Calculated properties

When orthorhombic Pd₁₀CdGaAs₂ (No. 47) (ε_biax = -1% in the (100) plane) is calculated with DFT (PBEsol), the calculated band gap is 0.0 eV.